Calculated properties

[DFT-PBEsol] O6PbRu2Sr (No. 121), (110) biaxial strain, ε = -2%: ε⊥ (normal to the (110) plane) = 2.229 %
[DFT-PBEsol] hafnium zirconate (HfZrO4) (No. 115): V/N = 11.0 Å3/atom
[DFT-PBE] BFe2TaZr3 (No. 227): V/N = 16.7 Å3/atom
[GFN1-xTB (tight binding)] Al2Ga3InP6 (No. 8): bulk modulus B = 71 GPa
[DFT-PBE] MnNiP2S6, sheet, -2% uniaxial strain along a shortest lattice vector: mean distance to the closest neighbouring atom = 2.137 angstrom, thickness d from the bottommost to the topmost atom = 3.196 angstrom, shortest Mn–neighbor distance in the first coordination shell = 2.567 angstrom, distance from Mn to its farthest first-shell neighbor = 2.597 angstrom, resulting in-plane strain in the transverse direction = 0.600 %
[WC] PbSe, sheet, on the lattice of SnSe: E_vac − E_CBM = 3.06 eV
[Stillinger-Weber (force field)] Cd3HgS2Se2 (No. 6) (remark: without LO-TO splitting): highest optical phonon frequency at Γ = 356 cm⁻¹
[DFT-PBEsol] AlBN2 (No. 156), -1% [11-20] uniaxial strain: V/N = 8.2 Å3/atom
[rev-vdW-DF2] I2N2NbSc (No. 187): formation energy from the elements = -0.66 eV atom⁻¹
[PW91] CuH6MgSn2 (No. 38) (remark: doubtful: it includes the strain energy of another functional's geometry): formation energy from the elements = 0.25 eV atom⁻¹
[DFT-PBEsol] Co3Cu2 (No. 156), (0001) biaxial strain, ε = +2%: magnetic moment = 0.97 μB/atom
[DFT-PBEsol] LuNbO4 (I41/amd): calculated energy band gap = 3.98 eV